DFT results

Pca2₁ HfO₂ with 6.25% La on cation sites, compensated by vacancies on 1.56% of O sites, +3% biaxial strain relative to the polar phase's (111) plane, lowest-energy orientation for this phase, one Hf₃₀La₂O₆₃ SQS cell | DFT (PBEsol) (remark: not checked against measurements) | shortest lattice parameter of the pseudocubic cell: 5.115 Å | middle pseudocubic lattice parameter: 5.129 Å | long-axis lattice parameter of the pseudocubic cell: 5.326 Å
antipolar Pbca phase of HfO₂ with Al and Mo substituted on 12.5% and 6.25% of the cation sites, respectively, zero external stress, random alloy modelled by one Hf₂₆Al₄Mo₂O₆₄ SQS | DFT (PBEsol) (remark: not checked against measurements) | shortest lattice parameter of the pseudocubic cell: 4.949 Å | middle pseudocubic lattice parameter: 5.003 Å | long-axis lattice parameter of the pseudocubic cell: 5.171 Å
orthorhombic Pbca (antipolar) HfO₂ doped with Sr at a 3.12% cation-site fraction and O-deficient through 1.56% compensating and 1.56% uncompensated O-site vacancies, zero external stress, random alloy modelled by one Hf₃₁SrO₆₂ SQS | DFT (PBEsol) (remark: not checked against measurements) | shortest lattice parameter of the pseudocubic cell: 4.997 Å | middle pseudocubic lattice parameter: 5.072 Å | long-axis lattice parameter of the pseudocubic cell: 5.230 Å
antipolar Pbca phase of HfO₂ with Sc and V substituted on 3.12% and 3.12% of the cation sites, respectively, zero external stress, random alloy modelled by one Hf₃₀ScVO₆₄ SQS | DFT (PBEsol) (remark: not checked against measurements) | shortest lattice parameter of the pseudocubic cell: 4.978 Å | middle pseudocubic lattice parameter: 5.038 Å | long-axis lattice parameter of the pseudocubic cell: 5.207 Å
tetragonal (P42/nmc) HfO2 with Y on 12.5% of the cation sites and W on 6.25% of the cation sites, stress-free, one quasi-random Hf26Y4W2O64 cell | hybrid DFT (HSE06) (remark: not checked against measurements; the tetragonal cell is distorted, and is tetragonal only on average) | shortest lattice parameter of the pseudocubic cell: 5.087 Å | middle pseudocubic lattice parameter: 5.121 Å | long-axis lattice parameter of the pseudocubic cell: 5.211 Å
polar orthorhombic (Pca21) Hf0.5Zr0.5O2 with uncompensated vacancies on 3.12% of the O sites, clamped to the polar phase's (111) plane at +2% biaxial strain, in its own lowest orientation, one quasi-random Hf16Zr16O62 cell | DFT (r2SCAN) (remark: not checked against measurements) | shortest lattice parameter of the pseudocubic cell: 5.092 Å | middle pseudocubic lattice parameter: 5.098 Å | long-axis lattice parameter of the pseudocubic cell: 5.311 Å
monoclinic P21/c HfO₂ co-doped with Sc (12.5%) and Mo (6.25%) on the cation sublattice, zero external stress, random alloy modelled by one Hf₂₆Sc₄Mo₂O₆₄ SQS | DFT-LDA (remark: not checked against measurements) | shortest lattice parameter of the pseudocubic cell: 5.029 Å | middle pseudocubic lattice parameter: 5.126 Å | long-axis lattice parameter of the pseudocubic cell: 5.189 Å
antipolar Pbca phase of ZrO₂ with Ca and Ta substituted on 6.25% and 12.5% of the cation sites, respectively, zero external stress, random alloy modelled by one Zr₂₆Ta₄Ca₂O₆₄ SQS | DFT (PBEsol) (remark: not checked against measurements) | shortest lattice parameter of the pseudocubic cell: 5.018 Å | middle pseudocubic lattice parameter: 5.073 Å | long-axis lattice parameter of the pseudocubic cell: 5.244 Å